DFT results

Q: What does r2SCAN+rVV10 give for a substrate-free HfO₂ film 6 cation layers thick, cut parallel to the (1̄11) plane of the monoclinic P21/c crystal (bare, doped with 1 Zr for Hf per 44 Å² cell, dopants in the second cation layer) (remark: not checked against measurements; the k-mesh can miss a band edge)?
A: The IP (surface near the dopants) is 6.82 eV, the ionization energy at the surface far from the dopants is 6.85 eV, the E_vac − E_CBM at the surface near the dopants is 2.68 eV, the EA (far face) is 2.71 eV and the calculated VBM–CBM gap (counting any surface states) is 4.1 eV.

Task: estimate the HSE06 on r2SCAN+rVV10 geometries result for a substrate-free HfO₂ film 6 cation layers thick, cut parallel to the (100) plane of the monoclinic P21/c crystal (under +3% biaxial strain, clean surfaces) (remark: not checked against measurements; the k-mesh can miss a band edge).
Answer: ionization energy averaged over both surfaces 8.30 eV, electron affinity referenced to the mean vacuum level of the two surfaces 3.15 eV and calculated VBM–CBM gap (counting any surface states) 5.2 eV